## S (sulphur) (P3$_{2}$21, #154), -3% uniaxial strain along [1-100]
PET-MAD-S 1.6+D3(BJ) (machine-learned potential) results
frequency of the lowest Γ-point optical mode (negative values denote imaginary frequencies): 120.0 cm-1

## Hf2SSe3 (C2)
MACE-MPA-0 (machine-learned potential) results
frequency of the lowest Γ-point optical mode (negative values denote imaginary frequencies): 32.47 cm-1

## D022 TaAl3 (I4/mmm), +1% uniaxial strain along [001]
vdW-DF-C09 results
frequency of the lowest Γ-point optical mode (negative values denote imaginary frequencies): 156.7 cm-1

## ZrRu3C (Pm-3m), at 6 GPa
PBE+rVV10L results
frequency of the lowest Γ-point optical mode (negative values denote imaginary frequencies): 167.6 cm-1

## NiCoFe$_{2}$ (P4/mmm, #123)
PET-OMat-S (machine-learned potential) results
remark: doubtful: it relaxed to a cell whose proportions differ from the given one's by over 8%
frequency of the lowest Γ-point optical mode (negative values denote imaginary frequencies): 177.9 cm-1

## ordered In$_{0.5}$Ga$_{0.5}$N (P3m1, #156)
MACE-MPA-0+D3(BJ) (machine-learned potential) results
frequency of the lowest Γ-point optical mode (negative values denote imaginary frequencies): 98.33 cm-1

## GaNa$_{3}$O$_{3}$ (C2/m, #12)
MACE-MPA-0+D3(BJ) (machine-learned potential) results
frequency of the lowest Γ-point optical mode (negative values denote imaginary frequencies): -34.76 cm-1

## Pt$_{4}$MoNbSi$_{6}$ (Pm, #6)
MACE-MPA-0 (machine-learned potential) results
frequency of the lowest Γ-point optical mode (negative values denote imaginary frequencies): 46.88 cm-1

## Co$_{2}$MoTi (Cmmm, #65)
PET-OMat-S (machine-learned potential) results
frequency of the lowest Γ-point optical mode (negative values denote imaginary frequencies): 46.45 cm-1

## Al$_{2}$GaScN$_{4}$ (P3m1, #156)
PET-MAD-S 1.6 (machine-learned potential) results
frequency of the lowest Γ-point optical mode (negative values denote imaginary frequencies): 97.48 cm-1

## Pb$_{4}$Li$_{9}$ (P6$_{3}$/mmc, #194)
MACE-MPA-0 (machine-learned potential) results
frequency of the lowest Γ-point optical mode (negative values denote imaginary frequencies): 14.10 cm-1

## Ge$_{2}$N$_{2}$O (Cmc2$_{1}$, #36)
DFT (PBE) results
frequency of the lowest Γ-point optical mode (negative values denote imaginary frequencies): 137.4 cm-1

## rock-salt ZnO (Fm-3m), +1% biaxial strain in the (001) plane
DFT (LDA) results
frequency of the lowest Γ-point optical mode (negative values denote imaginary frequencies): 208.7 cm-1

## ZrTe2, sheet, -0.5% uniaxial strain along a shortest lattice vector
DFT (PBE) results
frequency of the lowest Γ-point optical mode (negative values denote imaginary frequencies): 94.80 cm-1

## GeS (germanium monosulfide), 2D form, on the lattice of GeSe
DFT (PBE) results
frequency of the lowest Γ-point optical mode (negative values denote imaginary frequencies): 79.47 cm-1

## Y$_{4}$LaN$_{5}$ (R-3m, #166), +2% biaxial strain in the (0001) plane, other dimensions held
DFT (PBE) results
frequency of the lowest Γ-point optical mode (negative values denote imaginary frequencies): -34.63 cm-1

## MgCd$_{2}$F$_{6}$ (P-3m1, #164)
DFT (PBEsol) results
frequency of the lowest Γ-point optical mode (negative values denote imaginary frequencies): 80.66 cm-1
direction-averaged optical dielectric constant: 2.671
long-wavelength refractive index n$_{∞}$ averaged over polarisation directions: 1.635
linear birefringence (e-ray index minus o-ray index): -0.001

## Mg$_{4}$PI$_{5}$ (P-62m, #189)
DFT (PBE) results
frequency of the lowest Γ-point optical mode (negative values denote imaginary frequencies): -129.8 cm-1
direction-averaged optical dielectric constant: 4.519
long-wavelength refractive index n$_{∞}$ averaged over polarisation directions: 2.126

## Sn$_{3}$HfO$_{8}$ (Pmmm, #47), +1.5% biaxial strain in the (010) plane
DFT (PBEsol) results
frequency of the lowest Γ-point optical mode (negative values denote imaginary frequencies): 65.91 cm-1
direction-averaged optical dielectric constant: 4.688
long-wavelength refractive index n$_{∞}$ averaged over polarisation directions: 2.165

## HgSe (mercuric selenide) (P3$_{2}$21, #154)
DFT (PBE) results
frequency of the lowest Γ-point optical mode (negative values denote imaginary frequencies): 25.02 cm-1

## Cd2AsCl (P3m1)
DFT (PBE) results
frequency of the lowest Γ-point optical mode (negative values denote imaginary frequencies): 29.89 cm-1

## R8 silicon
DFT (PBEsol) results
frequency of the lowest Γ-point optical mode (negative values denote imaginary frequencies): 119.5 cm-1

## SnPbO2 (P4mm)
PBE+D3(BJ) results
frequency of the lowest Γ-point optical mode (negative values denote imaginary frequencies): 97.27 cm-1

## ordered W$_{0.5}$Mo$_{0.5}$Co$_{3}$ (P4/mmm, #123)
SevenNet-0 (machine-learned potential) results
frequency of the lowest Γ-point optical mode (negative values denote imaginary frequencies): 100.8 cm-1

## HfTiO4 (Pmc21), +0.75% biaxial strain in the (100) plane
DFT (r2SCAN) results
frequency of the lowest Γ-point optical mode (negative values denote imaginary frequencies): 30.64 cm-1
direction-averaged optical dielectric constant: 3.429
long-wavelength refractive index n$_{∞}$ averaged over polarisation directions: 1.852
measured: HfTiO4 (orthorhombic, Pbcn): refractive index 2.2 (film, at 550 nm, annealed, XPS Hf:Ti 0.38:0.62)

## wurtzite GaAs (P63mc), +0.75% biaxial strain in the (0001) plane
GFN1-xTB (tight binding) results
frequency of the lowest Γ-point optical mode (negative values denote imaginary frequencies): 47.23 cm-1

## MoSeTe (P-6m2, #187)
DFT (LDA) results
frequency of the lowest Γ-point optical mode (negative values denote imaginary frequencies): 29.97 cm-1

## SiSn (P63mc), +2% uniaxial strain along [1-100]
DFT (PBEsol) results
frequency of the lowest Γ-point optical mode (negative values denote imaginary frequencies): 43.07 cm-1

## ordered ZnSe$_{0.25}$Te$_{0.75}$ (Pmm2, #25)
DFT (LDA) results
frequency of the lowest Γ-point optical mode (negative values denote imaginary frequencies): 50.50 cm-1

## CdHgSSe (P3m1), -0.8% uniaxial strain along [0001]
Stillinger-Weber (force field) results
frequency of the lowest Γ-point optical mode (negative values denote imaginary frequencies): 64.92 cm-1

## ordered Hf$_{0.25}$Zr$_{0.75}$S$_{2}$ (Pmm2, #25)
SevenNet-l3i5 (machine-learned potential) results
frequency of the lowest Γ-point optical mode (negative values denote imaginary frequencies): 45.98 cm-1

## Nb$_{2}$TaPbO$_{6}$ (Amm2, #38)
MACE-MPA-0 (machine-learned potential) results
frequency of the lowest Γ-point optical mode (negative values denote imaginary frequencies): 33.05 cm-1